| Compound | Symmetry | Theory | Remark | Mixing energy relative to Cs2PdH4 and Rb2PdH4 in the P42/mnm structure [meV atom⁻¹] |
|---|---|---|---|---|
| Cs3RbPd2H8 | P-4 | SOGGA | doubtful: it includes the strain energy of another functional's geometry | 1.899 |